Computed values

## In2O3 (cubic, Ia-3) with 6.25% Hf occupancy of the In sublattice (1.9×10²¹ cm⁻³), r2SCAN cell dimensions of the dopant-free crystal, periodic neutral dopants on 6-coordinate sites with O ligands, local point group 2, spin-orbit effects excluded
LAK on r2SCAN geometries results
remark: the same calculation in HSE06 missed its lab check; another form is close in energy, and other methods may prefer it
calculated change in the band gap (undoped host with as many electrons in jellium): -0.014 eV
rise of the absorption edge (undoped host with as many electrons in jellium): 1.671 eV
optical effective mass (undoped host with as many electrons in jellium): 0.462 m_e
unscreened plasma energy (undoped host with as many electrons in jellium): 2.39 eV

## aqueous [Ta(NH2O)(OH)4(H2O)], distorted pentagonal bipyramidal, singlet, ligand bound by 1 O on N and 1 amine N; ligand, in any protonation state: hydroxylamine
B3LYP-D4/C-PCM with no outer waters results
highest harmonic wavenumber: 3837 cm-1

## gas-phase bond fission of CF3CF2CHF2 yielding CF3CF2CHF + F, parent molecule: 1,1,1,2,2,3,3-heptafluoropropane
r2SCAN-D4//ωB97X-D3(BJ) results
remark: not checked against measurements
bond dissociation energy at 0 K: 4.82 eV

## Zr-substituted rutile TiO2 (1 Zr_Ti per 8-f.u. cell), (001) film, +2% epitaxial strain, C2 structure
HSE06 on r2SCAN+rVV10 geometries results
remark: not checked against measurements
calculated band gap: 3.62 eV

## Hf0.5Zr0.5O2:La (Pca2₁, 6.25% cation-site substitution, 1.56% of O sites vacant for charge balance), epitaxially strained to the (111) plane of the polar phase at -3% biaxial strain, in its own lowest-energy orientation, single Hf15Zr15La2O63 SQS
r2SCAN+rVV10 results
effective coordination number of La: 7.0
mean bond length of La: 2.392 Å
effective coordination number of Hf: 6.6
mean bond length of Hf: 2.111 Å
effective coordination number of Zr: 6.5
mean bond length of Zr: 2.118 Å

## SiHOC(CH3)(CHC(CH3)(O)) on Ru(0001)
optB88-vdW//rev-vdW-DF2 results
remark: the same calculation in rev-vdW-DF2 missed its lab check
formation energy (against CH4(g), H2O(g), SiH4(g) and H2(g)): 1.99 eV

## electron-induced ion-pair dissociation of gaseous Mo(CO)5(OH2) into H2O⁺ and Mo(CO)5⁻
r2SCAN-D4//ωB97X-D3(BJ) results
remark: not checked against measurements
thermochemical threshold energy at 0 K: 11.03 eV

## [TeOF2(OH)3]- in aqueous media, octahedral, S = 0
B3LYP-D4/C-PCM with no outer waters results
bond length from Te to F: 1.995 Å
bond length from Te to oxo: 1.837 Å
shortest bond length from Te to hydroxide: 1.968 Å
longest bond length from Te to hydroxide: 1.983 Å

## electron-induced ion-pair dissociation of gaseous TiCl(NH3) into NH3⁺ and TiCl⁻
B2GP-PLYP-D3(BJ)//ωB97X-D3(BJ) results
remark: not checked against measurements; a ground state's spin is unsure
thermochemical threshold energy at 0 K: 10.01 eV

## transition state of the gas-phase reaction MoOCl4 + Si(NH2)(OSiH3)3 → Mo(NHSi(OSiH3)3)(OH)Cl4, singlet path; second reactant: a molecular model of an amino group on oxide; surface modeled: silicon oxynitride
ωB97X-V results
H-N distance (breaking bond): 1.51 Å
H-N Mayer bond order (breaking bond): 0.19
Mo-N distance (forming bond): 2.14 Å
Mo-N Mayer bond order (forming bond): 0.75
H-O distance (forming bond): 1.08 Å
H-O Mayer bond order (forming bond): 0.66

## a-In–Ga–Zn–O with cation ratio In:Ga:Zn = 1:1:2, Zn atom (bonded to 4 O at 1.89 to 2.04 Å), defect-free, melt-quenched sample 6
r2SCAN with semicore states results
remark: such values missed their lab check; a learned potential made the glass
quadrupole coupling C_Q of ⁶⁷Zn: 22.2 MHz

## reaction CFBrI(g) + e⁻ → CFBr⁺(g) + I⁻(g) + e⁻
ωB97M-V//ωB97X-D3(BJ) results
remark: not checked against measurements
thermochemical threshold energy at 0 K: 8.09 eV